Calculated properties

TM predicts that TaMoSiC3 (P3m1) has a density of states within about 0.4 eV of the Fermi level of 0.474 states/eV per atom.
r2SCAN+rVV10 predicts that the (100) surface of Sb4Se3Te3 (Immm) (8.5 Å film) (remark: doubtful) has a work function of 4.70 eV.